First-principles data

| formula | symmetry | functional | result |
|---|---|---|---|
| Y2IrCu3Ga4 | P-4m2 | r2SCAN | dNN(Cu–Ga) 2.37 angstrom; dNN(Ir–Ga) 2.46 angstrom; dNN(Y–Cu) 3.10 angstrom |
| Ga3Cu3Pd | P6_3/m, No. 176 | r2SCAN | dNN(Cu–Ga) 2.54 angstrom; dNN(Pd–Ga) 2.70 angstrom |
| HfZrCo2Zn | Imm2 | r2SCAN | closest Co–Co contact distance 2.23 angstrom; dNN(Co–Zn) 2.51 angstrom; dNN(Zr–Co) 2.59 angstrom; dNN(Hf–Co) 2.62 angstrom |
| NiRaH4 | Cmcm, No. 63 | r2SCAN | dNN(Ni–H) 1.60 angstrom; dNN(Ra–H) 2.81 angstrom |
| Pd5ZrSi | P4/mmm, No. 123 | r2SCAN | dNN(Pd–Si) 2.46 angstrom; dNN(Zr–Pd) 2.82 angstrom |
| Sn4Ir2Ba | Pnma, No. 62 | r2SCAN | dNN(Ir–Sn) 2.73 angstrom; dNN(Ba–Sn) 3.25 angstrom |
| AuAlTe2 | Cc | r²SCAN+rVV10 | dNN(Au–Al) 2.57 angstrom; dNN(Al–Te) 2.62 angstrom; dNN(Au–Te) 2.71 angstrom |
| Ru5V7 | Cmmm, No. 65 | r2SCAN | closest V–V contact distance 2.54 angstrom; dNN(V–Ru) 2.56 angstrom |
| LaMgGa | Pnma | r2SCAN | dNN(Mg–Ga) 2.82 angstrom; dNN(La–Ga) 3.24 angstrom |
| Pa2PbSe6 | P-31m, No. 162 | r²SCAN+rVV10 | dNN(Pa–Se) 2.77 angstrom; dNN(Pb–Se) 3.05 angstrom |
| CeCaKBr6 | P-31c, No. 163 | r²SCAN+U | dNN(Ca–Br) 2.90 angstrom; dNN(Ce–Br) 2.93 angstrom; dNN(K–Br) 3.32 angstrom |
| RuHfSr2O6 | Fm-3m, No. 225 | r2SCAN | dNN(Ru–O) 1.97 angstrom; dNN(Hf–O) 2.05 angstrom; dNN(Sr–O) 2.84 angstrom |
| K2BrCl | R-3m | r²SCAN+rVV10 | dNN(K–Cl) 3.14 angstrom; dNN(K–Br) 3.25 angstrom |
| U4PuO10 | R-3m | r²SCAN+U | dNN(U–O) 2.26 angstrom; dNN(Pu–O) 2.38 angstrom |
| Al2Rh3Mn | P-3m1, No. 164 | r2SCAN | dNN(Rh–Al) 2.57 angstrom; dNN(Mn–Rh) 2.60 angstrom |
| C12H10Br3N2Sb | P-1, No. 2 | r²SCAN+rVV10 | dNN(H–C) 1.08 angstrom; dNN(N–C) 1.34 angstrom; closest C–C contact distance 1.35 angstrom; dNN(N–Sb) 2.40 angstrom; dNN(Sb–Br) 2.60 angstrom; dNN(H–Br) 2.72 angstrom |